DFT results

monoclinic CdBiS2Br (C2/m) by r2SCAN meta-GGA → E_f -0.71 eV/atom